Computed values

Q: What does DFT-PBEsol give for the (110) face of orthorhombic Cd2Sr [Imma] (film thickness 8.5 Å)?
A: The WF is 3.10 eV.